According to r²SCAN, IrZr3Y3Te2 [#189] has a formation energy of -0.9 eV per atom.
According to r²SCAN, ZnV3 [#65] has a formation energy of 0.0 eV per atom.
At the r²SCAN level, AuAg4Se2 [#9] shows a formation energy of 0.0 eV per atom.
According to r²SCAN, ScCuRaS3 [#63] has a formation energy of -1.8 eV per atom.
At the r²SCAN level, NiRhAuSn [F-43m] shows a formation energy of -0.1 eV per atom.
According to r²SCAN, Zn2AuCa5 [#140] has a formation energy of -0.4 eV per atom.
According to r²SCAN, Ni2Y3La [#12] has a formation energy of -0.2 eV per atom.
According to r²SCAN+rVV10, IrMn2Te6 [#162] has a formation energy of -0.4 eV per atom.